DFT results

1. V$_{0.233}$Ni$_{0.767}$B (Cmcm), random substitutional alloy: r2SCAN atomic volume 8.2 Å^3/atom
2. CsTmCdTe$_3$ (Cmcm), (010) surface plane, top layer half a layer of Cs, then 2 Te, from the bulk band edges: HSE06 (remark: 4f levels left out) ionization potential 2.95 eV